First-principles data

kyawthuite (SbBiO4) in C2/c by GW (G₀W₀@PBEsol) -> calculated lowest direct band-gap energy E_dir 3.845 eV
Sr6SnGeNF in F-43m, No. 216 by r²SCAN0 -> calculated lowest direct band-gap energy E_dir 1.145 eV
SiGe3 in R3m, -1.5% biaxial strain in the (0001) plane by PBEsol -> calculated lowest direct band-gap energy E_dir 0.633 eV
Al2BP3 in P3m1, +3% uniaxial strain along [0001] by HSE06 -> calculated lowest direct band-gap energy E_dir 2.191 eV